DFT results

Formula & Case & Method & Mean distance from H to 6 O neighbours (for the defect's H, 70-site cell, one k-point) [Å] \\
\hline
hexagonal lanthana & H interstitial defect, q = -1, point group D3d & RPBE at r²SCAN's lattice & 2.560 \\